Calculations on Hf2Ga (space group I4/mcm) with PBEsol yield an electronic DOS in a window of about ±0.4 eV centered on the Fermi energy of 1.024 states/eV per atom. Calculations on MnCuCo4Sn2 intermetallic (space group P4/mmm) (superlattice period 2 + 2) with HSE06 (remark: doubtful: it relaxed to a cell whose proportions differ from the given one's by over 8%) yield an enthalpy of formation of -0.05 eV/atom. Calculations on yttrium disulfide (space group Immm) with r2SCAN (remark: doubtful: two programs disagree under PBEsol) yield an electron effective mass of 0.58 m_e. Calculations on Mg2SnGeO6 (space group Amm2) (superlattice period 2 + 2) with r2SCAN yield a volumetric mass density of 5.596 g/cm³, a mean NN distance of 1.984 angstrom, a cell length a of 14.37 angstrom, a unit cell dimension b of 2.908 angstrom, a c-axis lattice parameter of 9.544 angstrom and a mean nearest-neighbour (NN) distance of germanium for a coordination number of 6 of 1.928 angstrom. With r2SCAN, we obtain for barium gold silicide (BaAuSi) (space group P-6m2) an enthalpy of formation of -0.67 eV/atom. Calculations on copper nickel oxide (CuNiO2) (space group Pmmm) (superlattice period 1 + 1) with WC yield an electronic DOS in a window of about ±0.4 eV centered on the Fermi energy of 0.552 states/eV per atom. Calculations on Sn2Ge2SPoTe2 (space group Cmm2) (superlattice period 2 + 2) with PET-MAD-S 1.6 (machine-learned potential) yield a mean atomic volume of 29.9 A^3/atom. With HSE06, we obtain for V2Rh intermetallic (space group C2/m) a calculated band-gap energy of 0.00 eV.